First-principles data

V₃O₄ (space group #139) was studied in DFT (r2SCAN) (remark: doubtful), where its volume equals 9.8 Å³/atom.

Within Stillinger-Weber (force field), Zn3Se2Te (space group Imm2) (+1.5% biaxial strain in the (001) plane) is found to have a volume of 25.1 Å³/atom.

Within SCAN+rVV10, GaTlSSe (space group #12) (remark: doubtful: it includes the strain energy of another functional's geometry) is found to have an energy of formation of -0.37 eV/atom.

Within DFT-PBEsol, CsNbO3 (space group P4mm) is found to have a shear modulus (Hill average) of 31.15 GPa, a Young's modulus (Hill average) of 81.22 GPa, an elastic constant C11 of 148.4 GPa, an elastic constant C12 of 95.49 GPa and an elastic constant C13 of 45.70 GPa.

Pt₂KAs₂ (space group #139) was studied in DFT (r2SCAN), where its resistivity times mean free path, ρλ (along c) equals 203.4 10⁻¹⁶ Ω m².

titanium orthosilicate (space group #13) was studied in DFT-PBEsol, where its elastic Debye temperature equals 882.9 K.

AgNi₂Cr (space group #123) (at 5 GPa) was studied in DFT-PBEsol, where its lowest optical phonon at the zone centre (negative if imaginary) equals 112.5 cm⁻¹.

PbSrAg₄O₄ (space group #5) was studied in DFT (r2SCAN), where its volume equals 18.0 Å³/atom.

Cr₂O (space group #164) was studied in DFT (r2SCAN) (remark: not the ground state; doubtful; without LO-TO splitting), where its top optical phonon equals 419 cm-1.

Within hybrid DFT (HSE06), NiPdIn₂ (space group #123) (+2.25% shear strain between [001] and [100]) (remark: without LO-TO splitting) is found to have a top optical phonon of 190 cm-1.

Within BEEF-vdW, La2Ni8SiGe (space group Immm) is found to have an energy of formation of -0.51 eV/atom.

Within r2SCANh, In5AlAs2Sb4 (space group P3m1) is found to have a calculated smallest direct gap of 0.287 eV.

Within DFT-PBEsol, Zn₄CuNi₂ (space group #139) is found to have a phonon-limited resistivity at 300 K of 10.3 μΩ cm.

Within DFT-PBEsol, InGaB3P5 (space group Cm) (on the lattice of InGaB3As5) is found to have a calculated band gap of 0.39 eV.

SrCoCu2O4 (space group P4/mmm) was studied in hybrid DFT (HSE06), where its calculated band gap equals 0.00 eV.

Within DFT (LDA), HfZrS3Se (space group Pm) (remark: doubtful) is found to have a mean electron mass of 0.49 m_e.

Cu₃IrTi₄ (space group #99) was studied in MACE-MPA-0 (machine-learned potential), where its volume equals 14.7 Å³/atom.

Within PBEsol+D3(BJ), KSr2Ca3 (space group P4/mmm) is found to have a volume of 45.3 Å³/atom.

Sn₃Zn₈GeO₁₆ (space group #8) was studied in hybrid DFT (HSE06), where its energy of mixing from Zn2GeO4 and Zn2SnO4 in the Imma structure equals 0.602 meV/atom.

Within DFT (LDA), Sr2Ca2As2S (space group I4/mmm) is found to have a lowest optical phonon at the zone centre (negative if imaginary) of -34.12 cm⁻¹.

V₄B₂SnGe (space group #187) was studied in r2SCAN-L, where its energy of formation equals -0.30 eV/atom.

ordered Ge₀.₅Sn₀.₅ (space group #187) (on the lattice of SiSn) was studied in hybrid DFT (HSE06), where its calculated band gap equals 0.21 eV.

Within revTPSS, w-aluminum nitride (-1% uniaxial strain along [0001]) is found to have a calculated band gap of 4.09 eV. Measurements on unstrained AlN (wurtzite, P63mc) find a band gap of 6.2 eV (298 K).

Zn₄Cu₆VTa (space group #139) (at 20 GPa) was studied in MACE-MPA-0 (machine-learned potential) (remark: without LO-TO splitting), where its top optical phonon equals 280 cm-1.

Be3HgTe4 (space group P-43m) was studied in hybrid DFT (HSE06), where its calculated band gap equals 1.71 eV.

Within optB88-vdW, AlTiSe (space group #129) (on the lattice of ZrAlSe) is found to have a density of states within about 0.2 eV of the Fermi level of 0.759 states/eV per atom.

Li₃Cl₂At (space group #44) was studied in hybrid DFT (HSE06), where its energy of formation equals -1.76 eV/atom.

SnAlCaH (space group #156) was studied in DFT-PBEsol (remark: doubtful), where its mean electronic relative permittivity equals 16.59 and its long-wavelength refractive index (mean over directions) equals 4.073.

W₂TiC₂ (space group #71) was studied in HSEsol+SOC, where its volume equals 11.4 Å³/atom.

AlNb₂TiC₂ (space group #156) was studied in PET-OMat-S (machine-learned potential), where its bulk modulus equals 178 GPa.

CaAgRhH6 (space group F-43m) (-1.5% uniaxial strain along [001]) was studied in DFT (LDA), where its energy relative to the unstrained cell equals 0.514 meV/atom and its uniaxial stress, positive in tension equals -1.247 GPa.

Within hybrid DFT (HSE06), Al₂ScCu₃O₆ (space group #12) (remark: doubtful: it includes the strain energy of another functional's geometry) is found to have an energy of mixing from CuAlO2 and CuScO2 in the R-3m structure of 35.74 meV/atom.